| Crystal | Symmetry | Case | Theory | Electron potential energy discontinuity at the fault, positive if higher on the cation-face side [eV] |
|---|---|---|---|---|
| SiC | P63mc | double Shockley stacking fault (6,2) on (0001), 4H polytype, Zhdanov numbers counted towards the Si face, under 3% tensile strain along the plane's normal, counting the work against that constant stress | HSE06 on r²SCAN geometries | -0.192 |